Simulation summary

Compound; System; Method; Remark; a_iso(⁴⁵Sc) [MHz]; b(⁴⁵Sc) (where A∥ = a + 2b) [MHz]
4H-carborundum; C antisite on the Si site paired with a substitutional Sc impurity at the Si site, 4H polytype, charge 0, spin 1/2, on the hexagonal site of Si and the quasi-cubic site of Si, about Cs symmetry, nucleus: Sc with 4 C at 2.10 to 2.23 Å, part of the defect, 3.0 Å from the atom with the most spin; r2SCAN on HSE06 geometries; transition-metal guests' couplings missed their lab check; 4.03; 1.55
B1 magnesium monoxide; substitutional Sc impurity at the Mg site paired with a H interstitial, charge +1, spin 1/2, about C3v symmetry, nucleus: Sc with 1 H at 1.93 Å and 6 O at 2.11 to 2.13 Å, part of the defect, 1.93 Å from the atom with the most spin; r2SCAN on HSE06 geometries; "transition-metal guests' couplings missed their lab check; this charge is never the stable one"; -7.53; 7.96
monoclinic zirconium(IV) oxide; substitutional Sc impurity at the Zr site paired with a H interstitial, charge -1, spin 1/2, about C1 symmetry, nucleus: Sc with 7 O at 2.09 to 2.23 Å and 1 H at 2.27 Å, part of the defect, 4.18 Å from the atom with the most spin; HSE06; "transition-metal guests' couplings missed their lab check; this charge is never the stable one"; 1.22; 0.44
w-aluminium nitride; substitutional Sc impurity at the Al site paired with a N self-interstitial, charge 0, spin 1/2, about Cs symmetry, nucleus: Sc with 6 N at 2.03 to 2.78 Å, part of the defect, 2.08 Å from the atom with the most spin; HSE06; transition-metal guests' couplings missed their lab check; -12.9; 0.92